DFT results

Compound; Space group; Case; Method; Remark; Result
Co2MoSi3Ti3; Amm2; Hf dopant on a Ti site (Hf_Ti) (site 2 of 2), substituted fraction x = 1/12; SG4; -; density of states within about 0.4 eV of the Fermi energy 0.576 states/eV per atom
Ru2Si; Pnma; -; HSE; -; density of states within about 0.4 eV of the Fermi energy 0.523 states/eV per atom
Cu3Ti5; P4/mmm; neutral Ti monovacancy (V_Ti) (site 3 of 3), simulation box of 32 atoms; GGA-PBEsol; -; density of states within about 0.4 eV of the Fermi energy 1.079 states/eV per atom
AlAsGaN; P2221; Se dopant on an As site (Se_As), substituted fraction x = 1/8; HSE12s; -; density of states within about 0.4 eV of the Fermi energy 0.058 states/eV per atom
PtRh2Zr5; Fmmm; neutral B interstitial defect (B_i), simulation box of 32 atoms; HSE; -; density of states within about 0.4 eV of the Fermi energy 0.798 states/eV per atom
Co4Fe; P-3m1; -; GGA-PBEsol; -; "density of states within about 0.4 eV of the Fermi energy 1.224 states/eV per atom; spin polarisation near the Fermi level -26.30 %; largest atomic spin magnetic moment 2.196 μ_B"
Cr4MoPt; F-43m; neutral H interstitial defect (H_i), simulation box of 24 atoms; r²SCAN; -; density of states within about 0.4 eV of the Fermi energy 0.838 states/eV per atom
Nb7ReRh8; C2/m; widely separated impurity pair; GGA-PBEsol; -; density of states within about 0.4 eV of the Fermi energy 0.768 states/eV per atom
YbCoIn5; P4/mmm; neutral In vacancy (11-fold site), 28-atom cell; r²SCAN; doubtful: the average over energy may be far from the value at the Fermi level itself, and can even change the other way; density of states within about 0.4 eV of the Fermi energy 1.565 states/eV per atom
Sc8SeSi3Te4; R-3m; Bi dopant on a Sc site (Bi_Sc) (next to 3 Si and 3 Te), substituted fraction x = 1/16; GGA-PBEsol; -; density of states within about 0.4 eV of the Fermi energy 0.338 states/eV per atom
GeNi2Pt4Si2; Pm; As dopant on a Si site (As_Si) (site 2 of 2), substituted fraction x = 1/8; r²SCAN+rVV10; -; density of states within about 0.4 eV of the Fermi energy 0.216 states/eV per atom
ordered Sr2Al0.5Ga0.5Te4; Pm; -; TM; -; density of states within about 0.4 eV of the Fermi energy 0.080 states/eV per atom
Ca2Cu2Mg; P-3m1; Pb dopant on a Mg site (Pb_Mg), substituted fraction x = 1/6; r²SCAN+rVV10; -; density of states within about 0.4 eV of the Fermi energy 0.619 states/eV per atom
Ca2ZrPt3Ge4; P-4m2; -; optB88-vdW; -; density of states within about 0.4 eV of the Fermi energy 0.457 states/eV per atom
Hf6CoGa2; P-62m; Mo substituting for Hf (13-fold site), 16.7% Mo; WC; -; density of states within about 0.4 eV of the Fermi energy 0.959 states/eV per atom
Nb2O8TaV; P2/m; Fe dopant on a Nb site (Fe_Nb), substituted fraction x = 1/4; GGA-PBEsol; -; "density of states within about 0.4 eV of the Fermi energy 0.472 states/eV per atom; spin polarisation near the Fermi level 7.59 %; total spin moment ms of the cell 8.315 μ_B; largest atomic spin magnetic moment 3.390 μ_B"
diamond-cubic germanium; Fd-3m; Zn substitutional (Zn_Ge), substituted fraction x = 1/54; r²SCAN; -; density of states within about 0.4 eV of the Fermi energy 0.097 states/eV per atom
Ti6Co7Al16; Fm-3m; Cu substituting for Co (site 1 of 2), 1 in 7; GGA-PBEsol; -; density of states within about 0.4 eV of the Fermi energy 0.622 states/eV per atom
Au3Ca2Zn6; P-62m; -; r²SCAN+SOC; doubtful; density of states within about 0.4 eV of the Fermi energy 0.364 states/eV per atom
BCo4La; P6/mmm; -; r²SCAN+rVV10; -; "density of states within about 0.4 eV of the Fermi energy 0.890 states/eV per atom; spin polarisation near the Fermi level -58.94 %; largest atomic spin magnetic moment 1.969 μ_B"
Ni2SnTi2; P42/mnm; -; LDA; -; density of states within about 0.4 eV of the Fermi energy 0.625 states/eV per atom
Co6MnPd; P-6m2; -; GGA-PBEsol; -; "density of states within about 0.4 eV of the Fermi energy 1.362 states/eV per atom; spin polarisation near the Fermi level -21.93 %; largest atomic spin magnetic moment 2.444 μ_B"
Y3PtAl3Si2; P-62m; -; HSE; -; density of states within about 0.4 eV of the Fermi energy 0.309 states/eV per atom
γ-trititanium pentaoxide; -; Li dopant on a Ti site (Li_Ti) (site 2 of 2), substituted fraction x = 1/12; LDA; -; density of states within about 0.4 eV of the Fermi energy 0.589 states/eV per atom
ordered W0.5Mo0.5GeSi; Amm2; -; GGA-PBEsol; -; density of states within about 0.4 eV of the Fermi energy 0.189 states/eV per atom
Al2As2InN; Cm; -; HSE; -; density of states within about 0.4 eV of the Fermi energy 0.032 states/eV per atom
CrNb3; Fm-3m; -; WC; -; density of states within about 0.4 eV of the Fermi energy 1.322 states/eV per atom
Ge6Os7Yb4; Im-3m; La dopant on an Yb site (La_Yb), substituted fraction x = 1/8; HSEsol; -; density of states within about 0.4 eV of the Fermi energy 0.542 states/eV per atom
Au2Nb; P6/mmm; Pt dopant on an Au site (Pt_Au), 8.33% Pt-doped; AM05; -; density of states within about 0.4 eV of the Fermi energy 0.330 states/eV per atom
V2O3 (vanadium trioxide); R-3; Ti dopant on a vanadium site (Ti_V) (site 2 of 3), 6.25% Ti-doped; GGA-PBEsol; doubtful: the cells may be in different spin or electronic states, so their differences needn't come from the stated change; "density of states within about 0.4 eV of the Fermi energy 0.657 states/eV per atom; spin polarisation near the Fermi level 32.72 %; total spin moment ms of the cell 9.187 μ_B"
ordered Sn0.25Ge0.6875Si0.0625; P3m1; neutral Ge monovacancy (V_Ge) (site 9 of 11), simulation box of 48 atoms; LDA; doubtful: a label or description may not fit the structure that was computed; density of states within about 0.4 eV of the Fermi energy 0.177 states/eV per atom
ordered Sn0.5Si2.5Ge2C; P3m1; neutral C monovacancy (V_C) (4-fold site), simulation box of 36 atoms; BLYP; -; density of states within about 0.4 eV of the Fermi energy 0.242 states/eV per atom